ZrTaN (P4/nmm), (001)-oriented surface by r2SCAN meta-GGA → WF 2.88 eV
dizirconium silicide (I4/mcm), (211)-oriented surface by r²SCAN+rVV10 → WF 4.08 eV